According to r2SCAN, Cu4TiTe4 in I-42m (+0.75% uniaxial strain along [110]) has a calculated E$_{gap}$ of 1.07 eV.

According to r2SCAN+SOC, Y$_{2}$ZrZn in P4mm (constrained to the Sc$_{2}$ZrZn lattice) has a density of states N(E) averaged over approximately E$_{F}$ ± 0.2 eV of 1.081 states/eV per atom and a mean Fermi speed of 2.636 10⁵ m/s.